{"formula": "tetragonal Ru2Al3", "sg": "No. 139", "case": "Au diffusing by the vacancy mechanism, starting from Au_Al + V_Al, lowest-energy pair with Au moved to the Ru site", "xc": "PBEsol on r2SCAN geometries", "remark": "not checked against measurements; an upper bound; activation energies built on it missed their lab check", "migration barrier within the (001) plane [eV]": 1.18, "Em (3D), upper bound [eV]": 2.56, "highest saddle-point energy for solute jumps, relative to the most stable solute–vacancy pair [eV]": 0.27}
{"formula": "Os", "sg": "P63/mmc", "case": "Fe migration by the vacancy mechanism, on Os's site, paired with a vacancy of Os", "xc": "r²SCAN", "remark": "not checked against measurements", "migration barrier within the (001) plane [eV]": 2.93, "Em (3D), upper bound [eV]": 3.02, "highest saddle-point energy for solute jumps, relative to the most stable solute–vacancy pair [eV]": 1.37, "vacancy–solute binding energy, positive for attraction [eV]": 0.16}
{"formula": "trigonal Ni2Al3", "sg": "No. 164", "case": "Mo diffusing by the vacancy mechanism, occupying the Al lattice site, associated with a missing Al atom", "xc": "RPBE on r2SCAN geometries", "remark": "not checked against measurements; activation energies built on it missed their lab check", "migration barrier within the (001) plane [eV]": 0.86, "Em (3D), upper bound [eV]": 1.08, "highest saddle-point energy for solute jumps, relative to the most stable solute–vacancy pair [eV]": 0.92}
{"formula": "diffusion of the pair of substitutional Cu and a vacancy on Ta sites along the (10-12) twin boundary in WC-type TaN", "xc": "r²SCAN", "remark": "not checked against measurements; the defect probably lies lower away from the boundary", "ΔEm ([1-210]) [eV]": 3.57, "ΔEm ([10-1-1]) [eV]": 4.59}
{"formula": "diffusion of the pair of substitutional Mn and a vacancy on Ru sites along the Σ5 (310)[001] symmetric tilt grain boundary in CsCl-type RuAl", "xc": "r²SCAN", "remark": "not checked against measurements; a path might leave an antisite behind", "ΔEm ([1-30]) [eV]": 4.06, "migration barrier along the easiest direction, referenced to bulk [eV]": -0.75, "migration barrier in the easiest direction minus the bulk's, plus the segregation energy [eV]": -1.75}
{"formula": "tetragonal Nb4N3", "sg": "No. 139", "case": "In diffusing by the vacancy mechanism, occupying the Nb lattice site, associated with a missing Nb atom", "xc": "r²SCAN", "remark": "not checked against measurements; activation energies built on it missed their lab check", "migration barrier within the (001) plane [eV]": 3.87, "Em (3D), upper bound [eV]": 4.29, "highest saddle-point energy for solute jumps, relative to the most stable solute–vacancy pair [eV]": 2.61}
{"formula": "cubic Ni3Si", "sg": "No. 221", "case": "Ta diffusing by the vacancy mechanism, occupying the Ni lattice site, associated with a missing Ni atom", "xc": "r²SCAN", "remark": "not checked against measurements; an upper bound; activation energies built on it missed their lab check", "3D migration barrier [eV]": 1.10, "highest saddle-point energy for solute jumps, relative to the most stable solute–vacancy pair [eV]": 0.49}
{"formula": "fluorite CaF2", "case": "migration of the Be_Ca–V_Ca pair, path: the lowest for long-range travel, charge -2", "xc": "HSE06", "remark": "not checked against measurements", "Em [eV]": 1.59, "migration volume (positive if pressure raises the barrier) [Å3]": 9.0, "lowest slope of migration energy vs. tensile biaxial strain in the (001) plane among hop orientations [meV/%]": -158, "strain derivative of the migration barrier for biaxial strain in the (001) plane (tensile positive), maximum over orientations [meV/%]": 19, "minimum strain derivative of the migration barrier over orientations, uniaxial stress along [110] (tensile strain positive) [meV/%]": -69, "highest change in migration barrier per unit tensile strain over all orientations, uniaxial stress along [110] [meV/%]": 60}
{"formula": "diffusion of the pair of substitutional Cl and a vacancy on Co sites in bulk CoSi2", "xc": "RPBE", "remark": "the same calculation in r2SCAN missed its lab check; a path might leave an antisite behind", "migration energy barrier [eV]": 2.36}
{"formula": "tetragonal Ta4N3", "sg": "No. 139", "case": "Ag_i diffusion, vacancy-ordered rock-salt structure", "xc": "RPBE on r2SCAN geometries", "remark": "not checked against measurements", "migration barrier within the (001) plane [eV]": 3.95, "Em (3D), upper bound [eV]": 4.35, "formation energy of the highest transition state for Ag migration, referenced to bulk Ag [eV]": 10.59}
{"formula": "diffusion of the pair of substitutional P and a vacancy on Si sites in bulk MnP-type NiSi", "xc": "r²SCAN", "remark": "not checked against measurements", "migration energy barrier [eV]": 1.48}
{"formula": "trigonal Ta2C", "sg": "No. 164", "case": "In_i diffusion", "xc": "PBEsol on r2SCAN geometries", "remark": "not checked against measurements", "migration barrier within the (001) plane [eV]": 3.33, "Em (3D), upper bound [eV]": 4.17, "formation energy of the highest transition state for In migration, referenced to bulk In [eV]": 11.65, "true interstitial energy above the ground-state configuration on a host lattice site [eV]": 0.80, "migration barrier for purely interstitial diffusion, without occupying a host lattice site [eV]": 3.05}
{"formula": "Nb", "sg": "Im-3m", "case": "Bi migration by the vacancy mechanism, on Nb's site, paired with a vacancy of Nb", "xc": "PBEsol on r2SCAN geometries", "remark": "not checked against measurements", "3D migration barrier [eV]": 0.92, "highest saddle-point energy for solute jumps, relative to the most stable solute–vacancy pair [eV]": 0.49, "vacancy–solute binding energy, positive for attraction [eV]": 0.56}
{"formula": "IrAl", "sg": "Pm-3m", "case": "Ge migration by the vacancy mechanism, on Ir's site, paired with a vacancy of Ir", "xc": "RPBE on r2SCAN geometries", "remark": "not checked against measurements; an upper bound; activation energies built on it missed their lab check", "3D migration barrier [eV]": 4.09, "highest saddle-point energy for solute jumps, relative to the most stable solute–vacancy pair [eV]": 1.04}
{"formula": "hcp Co", "case": "migration of the W_Co–V_Co pair, path: the lowest for long-range travel", "xc": "RPBE", "Em [eV]": 0.81}
{"formula": "hexagonal Ta5N6", "sg": "No. 193", "case": "Hf_i diffusion", "xc": "r²SCAN", "remark": "not checked against measurements; the ideal crystal is unstable in this method; a lower path may be missing; may be a little too low, as the path may rely on the cell's periodic images", "migration barrier within the (001) plane [eV]": 5.52, "Em (3D), upper bound [eV]": 6.84, "formation energy of the highest transition state for Hf migration, referenced to bulk Hf [eV]": 5.24, "migration barrier for purely interstitial diffusion, without occupying a host lattice site [eV]": 14.80}
{"formula": "tetragonal Ti2CN", "sg": "No. 141", "case": "Mn diffusing by the vacancy mechanism, ordered-alloy cell, substitutional defect at Ti as a complex with a Ti monovacancy", "xc": "PBEsol on r2SCAN geometries", "remark": "not checked against measurements; activation energies built on it missed their lab check", "3D migration barrier [eV]": 4.13, "highest saddle-point energy for solute jumps, relative to the most stable solute–vacancy pair [eV]": 3.18}
{"formula": "Ta2AlC", "sg": "P63/mmc", "case": "La migration by the vacancy mechanism, on Al's site, paired with a vacancy of Al", "xc": "optB86b-vdW on r2SCAN geometries", "remark": "not checked against measurements; an upper bound; activation energies built on it missed their lab check", "migration barrier within the (001) plane [eV]": 1.07, "highest saddle-point energy for solute jumps, relative to the most stable solute–vacancy pair [eV]": 0.25}
{"formula": "anatase TiO2", "sg": "No. 141", "case": "Ca_i diffusion, path: the lowest for long-range travel, charge +2", "xc": "HSE06", "remark": "not checked against measurements", "Em [eV]": 0.77}
{"formula": "hexagonal MoP", "sg": "No. 187", "case": "Zr diffusing by the vacancy mechanism, occupying the Mo lattice site, associated with a missing Mo atom", "xc": "PBEsol on r2SCAN geometries", "remark": "not checked against measurements; a structure wasn't relaxed in its final electronic state; activation energies built on it missed their lab check", "migration barrier within the (001) plane [eV]": 4.16, "Em (3D), upper bound [eV]": 5.66, "highest saddle-point energy for solute jumps, relative to the most stable solute–vacancy pair [eV]": 3.17}
{"formula": "trigonal Ta2N", "sg": "No. 162", "case": "Na_i diffusion", "xc": "r²SCAN", "remark": "not checked against measurements", "migration barrier within the (001) plane [eV]": 0.65, "3D migration barrier [eV]": 1.10, "formation energy of the highest transition state for Na migration, referenced to bulk Na [eV]": 9.37}
{"formula": "hexagonal ZrB2", "sg": "No. 191", "case": "Ge_i diffusion", "xc": "r²SCAN", "remark": "not checked against measurements", "migration barrier within the (001) plane [eV]": 4.83, "Em (3D), upper bound [eV]": 5.10}
{"formula": "diffusion of the interstitial N along the coincidence interface of Al3Sc(111) with Ti-terminated TiN(111)", "case": "matched at 1:4 surface cells, rotated by 0°, TiN strained by -3.4% and -3.4%", "xc": "PBEsol", "remark": "the same calculation in r2SCAN missed its lab check; an idealized interface", "ΔEm ([10-1]) [eV]": 1.76, "ΔEm ([-12-1]) [eV]": 1.76, "migration barrier along the easiest direction, referenced to bulk [eV]": 0.66, "migration barrier in the easiest direction minus the bulk's, plus the segregation energy [eV]": -0.38}
{"formula": "W2C", "sg": "P-31m", "case": "Cd migration by the vacancy mechanism, on W's site, paired with a vacancy of W", "xc": "optB86b-vdW on r2SCAN geometries", "remark": "not checked against measurements; activation energies built on it missed their lab check", "migration barrier within the (001) plane [eV]": 3.37, "Em (3D), upper bound [eV]": 3.56, "highest saddle-point energy for solute jumps, relative to the most stable solute–vacancy pair [eV]": 3.37}
{"formula": "cubic AuAl2", "sg": "No. 225", "case": "Os diffusing by the vacancy mechanism, occupying the Al lattice site, associated with a missing Al atom", "xc": "PBEsol on r2SCAN geometries", "remark": "not checked against measurements; activation energies built on it missed their lab check", "3D migration barrier [eV]": 2.53, "highest saddle-point energy for solute jumps, relative to the most stable solute–vacancy pair [eV]": 2.53}
{"formula": "diffusion of the interstitial C along the coincidence interface of Al3Sc(111) with N-terminated wurtzite AlN(000-1)", "case": "periodic interface cell with 4:13 surface cells, 13.9° between the lattices, AlN strain 3.2% × 3.2%", "xc": "r²SCAN", "remark": "this method missed its lab check; an idealized interface", "ΔEm ([10-1]) [eV]": 1.58, "ΔEm ([-12-1]) [eV]": 1.58, "migration barrier along the easiest direction, referenced to bulk [eV]": -0.40, "migration barrier in the easiest direction minus the bulk's, plus the segregation energy [eV]": -1.72}
{"formula": "Si adatom on the Si-terminated (101) surface of C11b MoSi2", "case": "bulk-truncated surface, most stable termination", "xc": "r²SCAN", "remark": "this method missed its lab check on pure metals' adatoms; this ideal face wouldn't be stable in equilibrium", "migration energy Em for motion along [010] [eV]": 0.31, "migration barrier across [010] [eV]": 0.57}
{"formula": "diffusion of the pair of substitutional Ti and a vacancy on Al sites along the coincidence interface of Al3Sc(111) with Ta-terminated WC-type TaN(0001)", "case": "periodic interface cell with 1:4 surface cells, 0° between the lattices, TaN strain -1.6% × -1.6%", "xc": "PBEsol", "remark": "the same calculation in r2SCAN missed its lab check; an idealized interface; not relaxed in its magnetic state", "ΔEm ([10-1]) [eV]": 1.70, "ΔEm ([-12-1]) [eV]": 1.70, "migration barrier along the easiest direction, referenced to bulk [eV]": 0.60, "migration barrier in the easiest direction minus the bulk's, plus the segregation energy [eV]": 0.72}
{"formula": "InP", "case": "migration of the As_P–V_P pair, path: the lowest for long-range travel, charge -1", "xc": "r²SCAN", "Em [eV]": 2.16}
{"formula": "orthorhombic RhSi", "sg": "No. 62", "case": "Ru diffusing by the vacancy mechanism, substitutional on the Rh site, paired with a Rh vacancy, b < a < c setting", "xc": "r²SCAN", "remark": "not checked against measurements; activation energies built on it missed their lab check", "migration barrier Em (∥ [010]) [eV]": 2.90, "upper bound on the migration barrier within the (001) plane [eV]": 3.08, "Em (3D), upper bound [eV]": 3.69, "highest saddle-point energy for solute jumps, relative to the most stable solute–vacancy pair [eV]": 2.90}
{"formula": "diffusion of the interstitial H in bulk Al3Sc", "xc": "RPBE+D4", "remark": "the same calculation in r2SCAN missed its lab check", "migration energy barrier [eV]": 0.20}
{"formula": "diffusion of the interstitial N along the coincidence interface of RuAl(110) with N-terminated TiN(111)", "case": "matched at 13:21 surface cells, rotated by 11.3°, TiN strained by 1.7% and -1.2%", "xc": "RPBE", "remark": "the same calculation in r2SCAN missed its lab check; an idealized interface", "ΔEm ([001]) [eV]": 1.62, "ΔEm ([1-10]) [eV]": 1.62, "migration barrier along the easiest direction, referenced to bulk [eV]": -0.02, "migration barrier in the easiest direction minus the bulk's, plus the segregation energy [eV]": -0.22}